Calculated properties

Crystal  Space group  System  Theory  Remark  Result
Y5PtSe4  I4/mmm  -  PET-OMat-S (machine-learned potential)  -  C44 14.98 GPa; VRH Poisson's ratio 0.337; polycrystalline longitudinal sound velocity 4.159 km s⁻¹; speed of sound (shear waves, polycrystal) 2.061 km s⁻¹; θ_D^el 237.9 K
ScInAl2N4  C2/m  (010) surface, 7.6 Å film  r2SCAN+rVV10  -  E_vac − E_CBM 4.16 eV
tetragonal SrTiO3  I4/mcm  W substituting for Sr, 1 in 8  DFT (r2SCAN)  doubtful: differences from other cells or methods may come from unequal k-meshes, smearings or other settings  highest spin magnetic moment among all atomic sites 1.482 Bohr magnetons
FeTeO₃F(001)  P2₁/c  12.3 Å slab  HSE12s  not the ground state  valence band maximum below the vacuum level 7.00 eV
Ti₂NiAl  P4/mmm  -  r2SCAN+rVV10  -  DOS near E_F (about ±0.4 eV) 1.016 states/eV per atom
SrHI  P4/nmm  atomically thin sheet, 2L  DFT (LDA)  -  calculated smallest direct gap 3.607 eV
Au₅Ag₂(100)  C2/c  12.8 Å slab  DFT (r2SCAN)  -  surface energy 1.09 J m-2
YScGa₂O₆  P3̄  -  DFT (r2SCAN)  -  effective mass of electrons 0.41 m_0